| crystal | case | method | remark | result |
|---|---|---|---|---|
| first transition state in the aqueous cleavage of the Si-O bond of Si(OH)3-OB(OH)3⁻ (a cluster model of borosilicate glass) by H2F3⁻ | 3 further explicit waters, etchant at 1 mol/L, associative path; at this point: Si-F forms | ωB97M-V/SMD//B3LYP-D4 | continuum solvation is poor at so high a charge | bond order (Wiberg) of the Si–O linkage to the departing fragment 0.72; IAO-derived charge of the silicon center 1.90 e; IAO atomic charge on the departing O atom -0.92 e; Wiberg bond index of the forming Si–F bond 0.24 |
| gaseous SiH2(NH2)2 | name: diaminosilane | binary-encounter-Bethe (BEB) theory on G0W0 levels//ωB97X-D3(BJ) | not checked against measurements | 10 eV total electron ionisation (EI) cross-section 0.0110 Å²; 12 eV total electron ionisation (EI) cross-section 0.461 Å²; 15 eV total electron ionisation (EI) cross-section 1.52 Å²; 20 eV total electron ionisation (EI) cross-section 3.65 Å²; 30 eV total electron ionisation (EI) cross-section 6.73 Å²; 50 eV total electron ionisation (EI) cross-section 9.16 Å² |
| interstitial oxygen near the interface of SiO2 on Si3N4 | 3.0 Å inside a-SiO2 from interface 1, Si coordination number 2 (q = 0) and 2 (q = -2) | HSE06 | one site in one model; its depth differs with its charge; this method missed its lab check | a_iso (17O, atom with the most spin, q = -1) -45.9 MHz |
| the reaction N(CH3)2* → CH3NCH2* + H* on Si-terminated TaSi2(10-12) precovered with 11.8 Si per nm² | 1.53 nm² cell | rev-vdW-DF2 | this method missed its lab check on clean surfaces' barriers | E_a from the adsorbed reactant 1.37 eV; E_a,rev (from separately adsorbed products) 1.62 eV; TS energy shift, covered minus clean surface, gas-referenced 0.01 eV |
| clean Rh(111) | C atom (bonded to 3 H and Pt; one of 2 alike) of intact adsorbed Pt(MeCp)Me3, adsorbed at a surface density of 1.01 × 10¹⁴ per cm² | r²SCAN on r²SCAN+rVV10 geometries | partly dissociated, with a bond stretched by over 18% | ground-state q_Bader(C) -0.09 e; Bader charge on C in the core-hole state, including the charge of the hole -1.05 e; Bader electrons gained by the adsorbate upon core-hole creation (overestimates the charge transfer) 0.89; initial-state C 1s CLS range over like atoms (max − min) 0.10 eV |
| La_i in amorphous MgSiO3 | E_F = E_CBM − E_g/2 | PBEsol on r²SCAN geometries | not checked against measurements; a learned potential made the glass | energetically favored charge state 3 e |
| pristine InP (110) facet | surface In atom (bonded to 3 P, and to N of the adsorbate; 0.4 Å below the adsorbate-free surface's top heavy atom) beside the adsorbed product of the step Ti(NMe2)4 → Ti(NMe2)3* + NMe2*, adsorbed at a surface density of 0.68 × 10¹⁴ per cm² | r²SCAN ΔSCF on r²SCAN+rVV10 geometries | its lab check passed, but had no case like this; the product may have lower forms | In 3d5/2 binding energy shift relative to the substrate peak -0.03 eV; In 3d5/2 BE shift from the substrate line (initial-state part only) -0.19 eV; final-state contribution to the In 3d5/2 core-level shift relative to the substrate peak 0.16 eV |
| clean Ir(111) | band of the antisymmetric N-H stretch of NH2 bonded to two Ir (2 modes per cell) at the reacting site after the step N2H4 → NH2* + NH2* (N2H4 dissociates at its N-N bond), 1.0 nm² supercell | PBEsol | the product may have lower forms | mean internuclear distance r of the bonds taking part in the stretch 1.027 Å |
| the first transition state in the aqueous cleavage of the Si-O bond of Si(OH)3-OC2H5 (a cluster model of deposited SiO2) by HF with H3O⁺ | 3 further explicit waters, etchant at 1 mol/L, its parts already together, associative path; at this point: Si-F forms and 3 H transfers | ωB97M-V/SMD//B3LYP-D4 | - | bond order (Wiberg) of the Si–O linkage to the departing fragment 0.60; IAO-derived charge of the silicon center 1.91 e; IAO atomic charge on the departing O atom -0.70 e; Wiberg bond index of the forming Si–F bond 0.20 |
| (0001) face of 4H-SiC with each surface silicon capped by a single hydrogen atom | band of the antisymmetric C-H stretch of CH3 bonded to N (the highest in wavenumber of 3 such; 3 modes per cell) at the reacting site after the step Si-H* + Hf(NMe2)4 → Si-Hf(NMe2)3* + HNMe2, 1.0 nm² supercell | r²SCAN+rVV10 | not checked against measurements; the product may have lower forms | I_IR per cell (E ⊥ surface) 0.1 km/mol |
| clean Mo(100) surface after addition of 10.1 F/nm² | recoil ejection of Mo from the surface, kick along the outward normal to Mo, 9 Mo-Mo and 2 Mo-F bonds to the surface, 1.43 Å below the highest atom, 0.79 nm² cell at 0 K, one trajectory at 9.609 eV recoil | r²SCAN molecular dynamics | - | normal component of the Mo kinetic energy after 13.73 fs 7.35 eV; normal component of the Mo kinetic energy after 26.35 fs 5.18 eV; normal component of the Mo kinetic energy after 43.23 fs 4.47 eV; normal component of the Mo kinetic energy after 61.49 fs 4.15 eV; normal component of the Mo kinetic energy after 77.41 fs 3.64 eV; normal component of the Mo kinetic energy after 97.03 fs 2.85 eV |
| zinc blende Al0.67Sc0.33N with Zn on 8.33% of the cation sites and Hf on 8.33% of the cation sites | stress-free, one quasi-random Al24Sc16Hf4Zn4N48 cell | PBEsol | not checked against measurements | a lattice parameter 4.594 Å |
| gaseous Nb(SiClF2)(CH3)3Cl | - | ωB97X-D3(BJ) | - | molecular dipole moment 3.75 D |
| 2H-AlN | Sc(Al)–V(Al) center, total magnetic moment 2 μB for q = +1 and 3 μB for q = 0, metastable configuration at q = 0 | HSE06 + one-dimensional multiphonon theory | the spin is unsure; may be a broken-symmetry spin state; the pair isn't bound at some charges; such values missed their lab check badly, and real capture can be far faster | direct multiphonon hole capture cross-section at 300 K, charge state 0 5.4e-16 cm²; direct multiphonon hole capture cross-section at 150 K, charge state 0 5.7e-16 cm²; direct multiphonon hole capture cross-section at 450 K, charge state 0 5.9e-16 cm²; nonradiative hole capture coefficient at 300 K, direct multiphonon emission, for a centre initially in charge state 0 5e-09 cm³/s; E_a of the hole-capture cross-section σ_p(T) around 300 K (initial charge state q = 0) 0.00 eV |
| fluorinated monoclinic HfO2(-111) surface (18.3 F/nm²) | N atom (bonded to 2 C and Hf, and to Hf of the surface) of intact adsorbed Hf(NEtMe)4, adsorbed at a surface density of 0.76 × 10¹⁴ per cm² | PBEsol ΔSCF on r²SCAN+rVV10 geometries | not checked against measurements; the surface is metastable, as it has a lower form; a bond of the surface opens | change in N 1s binding energy from its value for N bonded to 2 C and one Hf in tetrakis(ethylmethylamido)hafnium(IV) vapour 2.19 eV |
| amorphous 1:2:1 indium-gallium-zinc oxide | O atom (bonded to 2 Ga and 2 Zn; 2.89 Å from the defect) at interstitial H (charge +1; as a hydroxyl; nearest metals Zn at 2.4 Å, Ga at 2.5 Å, In at 2.7 Å, Zn at 2.8 Å and Zn at 2.9 Å) | r²SCAN | not checked against measurements; a learned potential made the glass; without the cell's charged background, about 0.2 eV higher per unit of positive charge; with the core hole its sign may differ | O 1s BE shift (initial state only) vs. mean O BE of the defect-free film 0.89 eV; initial-state contribution to the O 1s binding energy shift, referenced to the same atom with no defect present 0.05 eV |